AgCaCu₄ (F4̄3m, no. 216), substitutional Na on the Ca site, 1 in 4 by MACE-MPA-0 (machine-learned potential) -> substitution energy 1.17 eV
In₄Mg₄Sn (I4/mmm, no. 139), (001) face, 4.4 Å film by r²SCAN -> calculated band gap 0.00 eV
Fe₅La₃O₁₂ (Ia3̄d, no. 230), substitutional Sr on the La site, 1 in 12 by r²SCAN -> lattice constant a 12.78 Å, mean distance from the doped site to its 8 nearest neighbours 2.579 Å, change in volume per atom -0.229 %
HfRuSi (Pnma, no. 62), (100) face, 12.7 Å film by r2SCAN+D3(BJ)-ATM -> work function 4.75 eV